Ni₆Ga₈Al(10-11) surface [R-3], d_slab = 11.1 Å; PBEsol; surface energy per unit area 1.78 J/m2
Mo₂Ga₂C [P6₃/mmc], point defect Al(Mo), dopant: Al, 8.33%; LDA; density of states N(E) averaged over approximately E_F ± 0.4 eV 0.429 states/eV per atom